Calculated properties

Cs₃Bi₃S₃Te₂Se [No. 8] was studied in HSE, where its Hill shear modulus equals 16.70 GPa, its modulus of elasticity (Hill average) equals 41.78 GPa, its ΔE_mix vs. R3m CsBiSTe and R3m CsBiSSe equals 5.280 meV/atom, its polycrystalline Poisson's ratio ν (Hill average) equals 0.251, its aggregate compressional wave velocity V_P equals 2.937 km/s and its aggregate shear-wave velocity V_S equals 1.693 km/s. A neutral vacant oxygen site (Va(O)) (site 2 of 4) in WV₂IrO₈ [No. 44] (36-atom simulation cell) was studied in HSE, where its electronic density of states near the Fermi level (within about 0.4 eV) equals 0.011 states/eV per atom, its total magnetic moment per cell equals 9 μ_B and its maximum site-projected spin moment equals 1.528 μ_B. Sc₄SiSe₃ (100) [No. 139] (film 10.8 angstroms in thickness) was studied in HSE, where its calculated band gap E_g equals 0.00 eV. Li₂AuSn₂ (001) [No. 141] (film 4.9 angstroms in thickness) was studied in r²SCAN+SOC, where its workfunction equals 3.45 eV. Within GGA-PBEsol, LaTiGe (100) [No. 129] (film 10.3 angstroms in thickness) is found to have a surface energy of 1.38 J m⁻². Neutral antisite cobalt on the nickel sublattice (Co(Ni)) (site 2 of 2) in FeCo₈Ni₃ [No. 162] (36-atom simulation cell) was studied in r²SCAN, where its electronic density of states near the Fermi level (within about 0.4 eV) equals 0.792 states/eV per atom, its electron spin polarization in an energy window around E_F equals -63.36 %, its total magnetic moment per cell equals 58.62 μ_B and its maximum site-projected spin moment equals 2.823 μ_B. Within GGA-PBEsol, ScHf₂Zn₉ (100) [No. 12] (film 12.5 angstroms in thickness) is found to have a surface energy of 1.61 J m⁻². Within GGA-PBEsol, K₂CdSnS₄ [No. 121] (remark: without LO-TO splitting) is found to have a highest phonon wavenumber at q = 0 (without LO–TO splitting) of 346 cm-1. Within GGA-PBEsol, Sc₃Ga₄Ge₂ [No. 189] is found to have an atomic volume of 17.5 Å³ per atom. Within GGA-PBEsol, a neutral vacant strontium site (Va(Sr)) in SrCrNiP₂ [No. 119] (25-atom cell, chemical potentials of the pure elements) is found to have a formation energy E_f of 2.94 eV. Within PET-OMat-S (machine-learned potential), Ti substituting for Hf in HfNi2ZnAl4 [I4/mmm] (1 in 4) is found to have a substitutional energy of 0.04 eV. Nitrogen-site carbon (C(N)) (6-fold site) in ZnHfN₂ [No. 156] (on 1 of 18 sublattice sites) was studied in r²SCAN+D3(BJ) (remark: doubtful: it includes the strain energy of another functional's geometry), where its substitutional energy equals 3.28 eV.